First-principles data

formula, symmetry, system, method, remark, maximum stable charge state [e], lower limit of the stable charge states [e]
ferroelectric LiNbO3, R3c, substitutional Al on the Li site, r2SCAN with HSE06 band edges, a further charge may be stable, 2, 0.00